First-principles data

[r2SCAN meta-GGA] LaZnSi2 (I41/amd): n(La 5d) per atom summed over filled states = 2.5, occupied La 5d band center relative to the Fermi level = -2.83 eV, n(La 4f) per atom summed over filled states = 0.2, occupied La 4f band center relative to the Fermi level = -1.66 eV, n(Zn 3d) per atom summed over filled states = 9.9, occupied Zn 3d band center relative to the Fermi level = -7.94 eV
[r²SCAN+rVV10] TlCuTcBr6 (No. 149): hole eff. mass (ab plane) = 3.0 m_0, m_h* (∥ c) = 2.1 m_0